Simulation summary

C at the O position adjacent to Al at the In position in bixbyite indium oxide (charge +2, C1 symmetry, local vibrational mode: the 6th highest of 7) was studied in r2SCAN (remark: the structure may be metastable in r2SCAN; may lie within the host's longitudinal optical band), where its fraction of the mode's kinetic energy on an O atom 1.78 Å from the defect's Al (larger fraction of 2 such atoms) equals 0.38, its KE(O)/KE(mode) for O at 1.78 Å from defect Al (lower ratio of 2 such atoms) equals 0.33 and its fraction of the mode's kinetic energy localized on the defect's Al atom equals 0.11. Within CCSD(T)//ωB97X-D3(BJ), the gas-phase dissociative ionization e⁻ + SiMe2(NH2)2 → SiMe2(NH2)⁺ + NH2 + 2 e⁻ (remark: not checked against measurements) is found to have a reaction threshold energy from thermochemistry at 0 K of 10.40 eV.